Calculated properties

| Compound | Space group | System | Method | Specific surface energy [J m-2] |
|---|---|---|---|---|
| Zn2SiO4 (zinc silicate) | #121 | (1 0 1) slab, thickness t = 4.0 Å | BEEF-vdW | 0.71 |
| CsKO (0 0 1) surface | #12 | thickness t = 13.5 Å | PBEsol | 0.16 |